- 3C-SrIrO₃: DFT-r2SCAN mass that the first step takes up as O2 1.2 %
- Be1 Mn1 O3 (R-3): r²SCAN+U volume 8.8 Å³/atom
- Sc3O5 (P1): DFT-r2SCAN density 3.70 g/cm³, energy above competing phases 87 meV/atom, cohesive energy 6.82 eV/atom
- N2 Ta3 (P321): DFT-r2SCAN density 15.42 g/cm³, energy above competing phases 60 meV/atom, cohesive energy 7.79 eV/atom, states at Fermi level 0.27 per eV per atom